{"compound": "Ge", "space_group": "P43212", "system": "+2.4% uniaxial strain along [110]", "method": "GLLB-SC", "remark": "doubtful: the k-points may have missed a band edge, or a crossing of bands", "theoretical band gap [eV]": 0.4}